Calculated properties

At the DD-RSH-CAM level, a beryllium substitutional on aluminum (Be<sub>Al</sub>) in GaAlSb<sub>2</sub> in P-4m2, No. 115 (ordered alloy) shows a distance from the Be atom to its nearest neighbour, Sb (charge -1) of 2.46 Å and a displacement of the Be atom from the lattice site (charge -1) of 0.01 Å.